Formula  Space group  System  Theory  Remark  Result
ordered PbS0.2Se0.6Te0.2  Cm  neutral Se monovacancy (site 2 of 3), 30-atom supercell, referenced to the pure elements  HSE06 hybrid DFT  doubtful: it includes the strain energy of another functional's geometry  formation energy 2.46 eV
Be2Zr(10-11) slab  P6/mmm  9.2-Å-thick slab  HISS  doubtful: it includes the strain energy of another functional's geometry  surface energy 2.00 J/m2
VSn  I4/mmm  (001) surface, 22.3 Å film  DFT (PBEsol)  -  work function 4.40 eV
Ti5Ga11  P4mm  -  DFT (PBEsol)  -  bulk modulus 115 GPa
PdNi5  P-62m  (10-10) surface, 11.3 Å film  DFT-LDA  -  work function 4.43 eV
Nb4VMn5(110) slab  P4/mmm  8.5-Å-thick slab  vdW-DF2  doubtful: it includes the strain energy of another functional's geometry  surface energy 2.11 J/m2
GaAl2N3(100) slab  C2/m  18.5-Å-thick slab  DFT (PBEsol)  -  electron affinity 2.97 eV
Fe7InN2  Fm-3m  -  BEEF-vdW  -  formation energy 0.03 eV/atom